| formula | symmetry | system | method | remark | result |
|---|---|---|---|---|---|
| 4H-SiC | P63mc | F on C's site next to a vacancy of Si, on the hexagonal site of C and the quasi-cubic site of Si, net spin 0 μB at charge -1 and 1 μB at charge -2, in a metastable form at charge -2 | DD-r2SCAN | a lower electronic state was found; such values missed their lab check | FWHM at 0 K of the luminescence from hole capture by a centre of charge -2 0.47 eV |
| Al–Ce co-doped polar o-phase HfO2 (Pca2_1) with Al on 6.25% and Ce on 3.12% of cation sites, compensated by vacancies on 1.56% of O sites | - | cell and ions relaxed to zero stress, single Hf29Al2CeO63 SQS cell, single-domain state, 1 along the long axis, 3 along P measured from the fluorite phase | r²SCAN | not checked against measurements | elastic modulus C11 333 GPa; elastic modulus C22 395 GPa; elastic modulus C33 386 GPa; elastic modulus C23 132 GPa; elastic modulus C13 102 GPa; elastic modulus C12 135 GPa |
| the reaction HI* + O* → OH* + I* on Al-terminated γ-TiAl(110) | - | - | r2SCAN+rVV10//rev-vdW-DF2 | not checked against measurements; the slab's lower magnetic state isn't used | reaction energy for separately adsorbed reactants and products -0.48 eV |
| HCl/amorphous InGaZnO4 adsorption system with a bare substrate | - | coverage 0.86 × 10¹⁴ cm⁻², molecular state | rev-vdW-DF2//r2SCAN+rVV10 | not checked against measurements; one small patch, and a learned potential made the glass; at best metastable, as a reacted form is lower in r2SCAN+rVV10 | binding energy to the surface (negative if bound) -0.41 eV |
| WF6 adsorbed on monolayer WS2 (freestanding) | - | coverage 0.72 × 10¹⁴ cm⁻², molecular state | r2SCAN+rVV10 in VASP | not checked against measurements | binding energy to the surface (negative if bound) -0.29 eV |
| initially bare m-HfO2(-111) after substitution of 3.1 O/nm² by 2 Br per O removed | - | reaction O(surface) + Br2(g) → 2 Br(surface) + 1/2 O2(g), lateral cell area of 1.31 nm² | rev-vdW-DF2//r2SCAN+rVV10 | not checked against measurements | integral reaction energy at this coverage, averaged from zero coverage 0.02 eV |
| amorphous indium gallium zinc oxide with an atomic ratio of In:Ga:Zn = 3:1:2 | - | In atom (bonded to 6 O at 2.03 to 2.52 Å), defect-free quenched configuration #3 | r2SCAN with semicore states | such values missed their lab check, which had only other elements; a learned potential made the glass | QCC C_Q for In-115 -225 MHz |
| CF4 on the bare p(2×2)-reconstructed Ge(100) surface with buckled dimers | - | coverage 0.78 × 10¹⁴ cm⁻², molecular state | r2SCAN+rVV10 | - | shortest nonbonded F···Ge distance between adsorbate F and surface Ge 3.27 angstrom; largest C-F bond length change upon adsorption -0.005 angstrom |
| Al/Co-terminated CoAl(110): AlH3(N(CH3)3)* -> AlH2(N(CH3)3)* + H* | - | - | RPBE//rev-vdW-DF2 | this method puts whole depositions too far uphill | reaction energy for separately adsorbed reactants and products -0.10 eV |
| a-Al2O3 with an OH site density of 7.2 sites/nm² | - | reaction GaCl3 → GaCl2* + Cl*, lateral cell area: 1.11 nm² | ωB97M-V//r2SCAN+rVV10 | r2SCAN+rVV10 missed its lab check on barriers; a higher saddle may lie on the way; includes a surface proton's move; one patch of a glass that a learned potential made; other bonds change too; the slab has a lower form | activation barrier relative to the adsorbed state 0.39 eV |
| Li/Si co-substituted wurtzite AlN with cation-site fractions of 8.33% Li and 16.7% Si | - | no applied stress, one SQS realization with cell contents Al36Si8Li4N48 | HSE | the same calculation in r2SCAN+rVV10 missed its lab check | ε_∞ perpendicular to c 4.15; ion-clamped dielectric constant parallel to c 4.30 |
| gas-phase reaction [MoCl4]2 → 2 MoCl4 | - | - | PBE0-D3(BJ) | not checked against measurements; a ground state's spin is unsure | heat of dissociation at 298 K 47.9 kJ/mol; molar reaction entropy Δ_rS_m at 298 K and 1 bar 170 J/(mol K) |
| S substituting for Cu at the (101)[010] symmetric tilt grain boundary in θ-CuAl2 | - | one solute atom per 0.92 nm² | GGA-PBEsol | not checked against measurements; a lower structure of the clean boundary exists | free-surface minus interface segregation energy per solute atom (Rice-Wang, negative = embrittling), with the solute at its as-cleaved surface site -1.46 eV |
| gas-phase reaction V(NtBu)(OtBu)3 → V(NtBu)(OtBu)2 + OtBu | - | - | a collision-limit estimate on r2SCAN-D4//PBE0-D3(BJ) | not checked against measurements | log10 of the upper limit to the high-pressure-limit rate constant (s⁻¹) at 200 °C -18.9; log10 of the upper limit to the high-pressure-limit rate constant (s⁻¹) at 300 °C -11.8; log10 of the upper limit to the high-pressure-limit rate constant (s⁻¹) at 400 °C -6.8 |
| amorphous In-Ga-Zn oxide (In:Ga:Zn = 4:1:1) | - | In atom (bonded to 6 O at 2.09 to 2.27 Å), defect-free, quenched sample 3 | r2SCAN with semicore states | such values missed their lab check, which had only other elements; a learned potential made the glass | QCC C_Q for In-115 189 MHz |
| Si DB (back bonds: 2 Ge, 1 O) near the HfO2/SiO2/Si0.75Ge0.25(001) interface (Si0.75Ge0.25 pseudomorphic to Si) | - | 0.4 Å into the Si0.75Ge0.25 from interface 4, the lower (001) face of Si0.75Ge0.25 against SiO2, total charge 0, reaction: among the atoms of Si-Cl + H2O, a step that breaks Si-Cl and forms Si-O, Hf-Cl and Cl-H | r2SCAN+rVV10 | one path at one site in one model; the reactants have a lower arrangement; not checked against measurements | ΔE_IS relative to a lone neutral passivated DB and H2O gas -0.02 eV |
| the gas-phase dissociative electron attachment e⁻ + SnCl3(OtBu) → SnCl2(OtBu) + Cl⁻ | - | - | ωB97M-V//ωB97X-D3(BJ) | not checked against measurements | reaction threshold energy from thermochemistry at 0 K 0.04 eV |
| hydrogen-covered Si(001)-(2×1) surface, apart from the reaction site, with one gallium atom directly underneath that site | - | reaction Cl* + H* → HCl(g) (recombinative desorption) at the two atoms of one dimer (Si-Cl and Si-H), 2.36 nm² slab cell | RPBE//r2SCAN+rVV10 | not checked against measurements | reaction energy to the separated products 1.97 eV; ΔE_r to the adsorbed product state, prior to desorption 2.02 eV; energy cost of desorbing the gaseous product from the surface -0.06 eV |
| α-cristobalite SiO2(101) with single silanols (one OH per surface Si) at 4.9 per nm² | - | reaction O-BCl2* + H2O → O-BCl(OH)* + HCl (co-reactant's ligand exchange; following O-H* + BCl3 → O-BCl2* + HCl; the grafted B is bonded to one O of the surface), 1.63 nm² slab cell | RPBE//r2SCAN+rVV10 | r2SCAN+rVV10 missed its lab check on barriers | E_a from the adsorbed state 0.44 eV; E_TS relative to separated reactants 0.04 eV; reverse activation energy from the adsorbed products 0.70 eV; overall reaction barrier, maximum energy rise from any state to a subsequent state, including product desorption 0.44 eV |
| dimerized Si(100) (2×1) with a monolayer of F, one on each dimer atom | - | C atom (in C5H5N; bonded to H, C and N) of reacted pyridine (inserted into a surface Si-Si bond), θ = 0.85 nm⁻² | PBEsol ΔSCF on r2SCAN+rVV10 geometries | not checked against measurements; other products may be lower | core-level C 1s binding-energy shift (relative to C bonded to H, N and C in gaseous pyridine) -0.45 eV |
| an O vacancy holding two H in amorphous Ga-Zn oxide (Ga:Zn = 1:5) | - | mean over sites | HISS | a learned potential made the glass; not checked against measurements | lowest saddle-point energy relative to the initial site for one H hop between metals, q = 0 0.76 eV; min. single-hop barrier (2 metal-bound H → 1 metal-bound H + OH, charge 0) 2.25 eV; lowest single-hop energy barrier to association of two cation-bound H atoms into H2 at net charge 0 2.16 eV |
| cluster of 5 Ir atoms on a MoSe2 monolayer | - | lowest total energy among the structures sampled, no cluster-surface reaction | rev-vdW-DF2 | the same calculation in r2SCAN+rVV10 missed its lab check | E_form per atom (vs. bulk metal) 2.92 eV; cluster binding energy per atom with respect to atoms in vacuum (> 0 if bound) 4.79 eV |
| reaction Ru(cyclo[C(CHCH3)CHCHCHCH])* → Ru* + cyclo[C(CHCH3)CHCHCHCH]* on Ru/Si-terminated CsCl-type RuSi(110) | - | - | optB88-vdW//rev-vdW-DF2 | the same calculation in rev-vdW-DF2 missed its lab check | forward barrier E_a,fwd, referenced to the adsorbed reactant 1.94 eV |
| the gas-phase protolysis MoCl4 + HN(CH3)2 → Mo(N(CH3)2)Cl3 + HCl | - | - | PW6B95-D3(BJ)//ωB97X-D3(BJ) | the same calculation in ωB97M-V missed its lab check on transition metals' reaction enthalpies | enthalpy of reaction at 298 K 14.5 kJ/mol |
| reactant adduct in the vapor-phase ligand-exchange step MoO2Br2 + Zn(C2H5)2 → MoO2(C2H5)Br + Zn(C2H5)Br | - | S = 0 | ωB97X-D3(BJ) | - | entropy change from the isolated reactants at 298 K and 1 bar -171.9 J/(mol K); Hirshfeld fragment charge (first reactant) 0.08 e |
| zinc-blende SiGe | - | copper substitutional on silicon, an ordered alloy, charge -2, spin 1/2, about Cs symmetry, nucleus: Si with 4 Ge at 2.40 to 2.41 Å, 6.12 Å from the atom with the most spin, mean of 2 alike | PBEsol on HSE06 geometries | - | Voronoi spin population of the atom 0.013 electrons |
| SiHN(CH3)2/MoSi2(10-11) (hexagonal phase, Si termination) | - | - | rev-vdW-DF2 | - | shortest N-Si distance (adsorbate N, surface Si) 1.94 angstrom; shortest Si-Mo distance (adsorbate Si, surface Mo) 2.58 angstrom; nearest-neighbor distance from adsorbate Si to surface Si 2.65 angstrom; d(C–N) in the adsorbate 1.49 angstrom; d(N–Si) in the adsorbate 1.99 angstrom; d(Si–H) in the adsorbate 1.50 angstrom |
| reaction Rh(acac)3* → Rh(CH3C(O)CHC(CH2)O)(acac)2* + H* on Rh(111) precovered with 3.8 NH per nm² | - | 1.57 nm² cell, acac: acetylacetonate | rev-vdW-DF2 | this method missed its lab check on clean surfaces' barriers; any barrier to entering the layer is left out | apparent activation energy relative to the gas-phase reactant -0.93 eV |
| Si–Sb pair (neutral atoms, isolated) | - | lowest state found, referenced to the free atoms | scalar-relativistic CCSD(T) | not checked against measurements | interaction energy ΔE_int at 2.2 Å -2.476 eV |
| α-PbO2-type TiO2 with 2 La for Ti and 1 W for Ti in 8 formula units | - | lowest arrangement found, stress-free | GGA-PBEsol | the same calculation in r2SCAN+rVV10 missed its lab check; the rutile cell is partly reconstructed; the α-PbO2-type cell is partly reconstructed; these methods wrongly put other TiO2 phases below rutile; the α-PbO2-type cell's phonons weren't tested | ΔE vs. rutile -210.6 meV per formula unit |
| rutile SnO2 | P42/mnm | Al on Sn's site, charge 0, spin 1/2, about C2v symmetry, nucleus: Sn with 6 O at 2.07 to 2.10 Å, 3.67 Å from the atom with the most spin, mean of 2 alike | DD-PBE0 on HSE06 geometries | the isotropic part lacks core polarization | isotropic component of the tin-119 hyperfine tensor 22.1 MHz; ¹¹⁹Sn dipolar hyperfine coupling T (A∥ = a_iso + 2T) -0.43 MHz |
| F-43m 3C-SiC with 0.926% B occupancy of the C site (4.5×10²⁰ cm⁻³) | - | neutral dopants arranged periodically, fixed undoped r2SCAN cell, without spin-orbit interaction | LAK on r2SCAN geometries | not checked against measurements; its carriers are neither clearly free nor bound | doping-induced conduction band edge shift (aligned at the host cores) 0.020 eV; spectral weight retained by the conduction band edge 100 %; percentage contribution of boron to the conduction band minimum (CBM) 0.3 %; difference in conduction band edge energy between spin channels (minority minus majority) 0.000 eV |